We ran hybrid DFT (HSE06) on Pb2CuO2F2 (space group I4/mmm) and found that its formation energy is -1.37 eV per atom.

When RhAsSe (space group P213) is calculated with SevenNet-l3i5+D3(BJ) (machine-learned potential), the formation energy is -0.63 eV per atom.